First-principles data

crystal & space group & case & method & result \\
\hline
C$_{46}$H$_{54}$Si$_2$ & P$\bar{1}$ & at 2 GPa & vdW-DF-cx & harmonic average of the effective mass of holes over crystal directions 2.113 m₀ \\
La$_4$PdPt$_3$Si$_4$ & P1 & atomic ordering with Cm symmetry & r2SCAN-L & calculated band gap 0.00 eV \\
Ta$_3$W$_3$Mo$_2$ & Immm & -2.4% uniaxial deformation along [001] & HISS & cell volume per atom 16.2 Å³ per atom \\
K2AgAsSeS3 & Cm & - & DFT (PBEsol) & cell volume per atom 26.4 Å³ per atom \\
B$_3$Al$_4$As$_6$Sb & Imm2 & - & DFT (PBEsol) & D(E) averaged from about 0.4 eV below to about 0.4 eV above E$_F$ 0.082 states/eV per atom \\
Zn$_3$Bi$_2$ & P$\bar{3}$m1 & - & r2SCAN meta-GGA & D(E) averaged from about 0.2 eV below to about 0.2 eV above E$_F$ 0.326 states/eV per atom \\
Ba$_2$Ni$_2$Pd$_2$Sb$_3$ & I$\bar{4}$m2 & - & DFT (PBEsol) & E$_{form}$ -0.54 eV atom⁻¹ \\
SrPbPCl & Pmm2 & - & rVV10 & median photon energy of the optical transitions 3.303 eV \\